compound & space group & functional & result \\
\hline
monoclinic RbPuO4 & P21/c & DFT-r2SCAN & magnitude of the Pu spin magnetic moment with spin-orbit coupling 0.90 Bohr magnetons \\
monoclinic SnNbCl6 & C2/m & r2SCAN+rVV10 & magnitude of the Nb spin magnetic moment with spin-orbit coupling 0.64 Bohr magnetons; total spin magnetic moment with spin-orbit coupling 1.00 μB per formula unit \\
TlGdW2O8 & P-3m1 & DFT-r2SCAN & magnitude of the Gd spin magnetic moment with spin-orbit coupling 6.83 Bohr magnetons; total spin magnetic moment with spin-orbit coupling 6.97 μB per formula unit \\
orthorhombic MnNi2Pt3 & Cmmm & DFT-r2SCAN & magnitude of the Mn spin magnetic moment with spin-orbit coupling 3.92 Bohr magnetons; magnitude of the Pt spin magnetic moment with spin-orbit coupling 0.20 Bohr magnetons; total spin magnetic moment with spin-orbit coupling 2.30 μB per formula unit \\
tetragonal Mg2IrPt9 & P4/mmm & DFT-r2SCAN & magnitude of the Ir spin magnetic moment with spin-orbit coupling 0.65 Bohr magnetons; total spin magnetic moment with spin-orbit coupling 1.53 μB per formula unit \\
monoclinic YbInI4 & P2/m & r2SCAN+rVV10 & magnitude of the Yb spin magnetic moment with spin-orbit coupling 0.26 Bohr magnetons \\
cubic Fr2KZnF6 & Fm-3m & DFT-r2SCAN & magnitude of the Zn spin magnetic moment with spin-orbit coupling 0.27 Bohr magnetons; total spin magnetic moment with spin-orbit coupling 1.00 μB per formula unit \\
trigonal LiTlPuCl6 & P-31c & r2SCAN+rVV10 & magnitude of the Pu spin magnetic moment with spin-orbit coupling 3.68 Bohr magnetons; total spin magnetic moment with spin-orbit coupling 3.86 μB per formula unit \\
tetragonal Gd4ReBr4 & P4/ncc & r2SCAN+rVV10 & magnitude of the Gd spin magnetic moment with spin-orbit coupling 7.10 Bohr magnetons; magnitude of the Re spin magnetic moment with spin-orbit coupling 0.64 Bohr magnetons; total spin magnetic moment with spin-orbit coupling 28.90 μB per formula unit \\
LuCrPoO6 & P-31c & DFT-r2SCAN & magnitude of the Cr spin magnetic moment with spin-orbit coupling 2.10 Bohr magnetons \\
triclinic Bi6RuO12 & P-1 & DFT-r2SCAN & magnitude of the Ru spin magnetic moment with spin-orbit coupling 1.04 Bohr magnetons \\
orthorhombic HfFeCo & Imma & DFT-r2SCAN & magnitude of the Hf spin magnetic moment with spin-orbit coupling 0.39 Bohr magnetons; magnitude of the Fe spin magnetic moment with spin-orbit coupling 2.53 Bohr magnetons; magnitude of the Co spin magnetic moment with spin-orbit coupling 1.37 Bohr magnetons; total spin magnetic moment with spin-orbit coupling 3.00 μB per formula unit \\
monoclinic TaVSe3 & C2/m & r2SCAN+rVV10 & magnitude of the V spin magnetic moment with spin-orbit coupling 0.69 Bohr magnetons \\
tetragonal HfCrSi & P4/nmm & DFT-r2SCAN & magnitude of the Cr spin magnetic moment with spin-orbit coupling 2.76 Bohr magnetons \\
Gd2Pd2Pb & P4/mbm & DFT-r2SCAN & magnitude of the Gd spin magnetic moment with spin-orbit coupling 7.04 Bohr magnetons \\
Ta3FeN & Cmcm & DFT-r2SCAN & magnitude of the Fe spin magnetic moment with spin-orbit coupling 1.74 Bohr magnetons \\